Calculated properties

Task: estimate the r2SCAN result for Pb at the Ga position in chalcopyrite silver gallium selenide (1 out of 8).
Answer: lattice parameter along the a axis 6.032 Å, lattice parameter c 11.26 Å, average of the 4 shortest interatomic distances from the doping site 2.787 Å and ΔV/V (per-atom volumes) 2.953 %

Q: What does r2SCAN give for the (110) surface plane of Fe5Pt2Pd2Ni in P4mm (5.6 Å thick film) (remark: doubtful)?
A: The spin polarization near the Fermi level is -57.02 %.

Task: estimate the r2SCAN result for Cl at the Se position in a sheet of PtTa2S4Se2 (1 out of 10).
Answer: E_vac − E_F 5.24 eV

Q: What does PBEsol give for the (100) surface of LaMnFeSi2 in I-4m2 (4.0 Å film)?
A: The net magnetic moment μ is 0.78 μB/atom.

Q: What does r²SCAN+SOC give for a neutral interstitial H atom in Nb6WIr in Amm2 (32-atom simulation cell, with respect to the elemental phases) (remark: doubtful: it includes the strain energy of another functional's geometry)?
A: The defect formation enthalpy ΔH_f is -0.14 eV.

Task: estimate the GAM result for the (100) surface plane of InAlAsSb in Pmmn (7.5 Å thick film) (remark: doubtful).
Answer: electronic density of states near the Fermi level (within about 0.2 eV) 0.478 states/eV per atom

Task: estimate the PET-MAD-S 1.6 (machine-learned potential) result for Cd at the Mg position in Mg4Co in I4/m (1 out of 20).
Answer: substitutional energy -0.10 eV

Task: estimate the PBEsol result for Ni at the Ru position (site 1 of 3) in Sc6Ru5Fe in C2/m (1 out of 10).
Answer: electronic density of states near the Fermi level (within about 0.4 eV) 0.889 states/eV per atom, spin polarization near the Fermi level -31.84 %, M_tot per cell 3.555 μ_B and maximum site-projected spin moment 1.735 μ_B

Task: estimate the SevenNet-0 (machine-learned potential) result for CuGeAsS in R3m.
Answer: elastic stiffness coefficient c44 14.77 GPa, Poisson's ratio (Voigt–Reuss–Hill average) 0.360, aggregate compressional wave velocity V_P 4.043 km/s, speed of sound (shear waves, polycrystal) 1.891 km/s and Debye temperature from elastic constants 231.6 K

Q: What does N12 give for a neutral interstitial He atom in MgMnCo3O8 in C2 (26-atom simulation cell, with respect to the elemental phases) (remark: doubtful: it includes the strain energy of another functional's geometry)?
A: The defect formation enthalpy ΔH_f is 0.80 eV.

Task: estimate the r²SCAN+SOC result for the (11-20) surface plane of Ba2SrCa in R3m (8.3 Å thick film) (remark: doubtful: it includes the strain energy of another functional's geometry).
Answer: surface energy per unit area 0.37 J m⁻²

Q: What does PBEsol give for the (100) surface plane of V5Au in Cmmm (4.4 Å thick film)?
A: The E_vac − E_F is 4.57 eV.